[ωB97M-V//r2SCAN+rVV10] (100) face of β-ZrF₄, reaction Zr* + 4 F* + 2 H2O(g) → Zr vacancy + ZrF2(OH)2(g) + 2 HF(g) at a top Zr atom (originally bonded to 6 F), A = 1.54 nm² per surface cell (remark: r2SCAN+rVV10 missed its lab check on which materials etch): net reaction energy per atom removed = 4.49 eV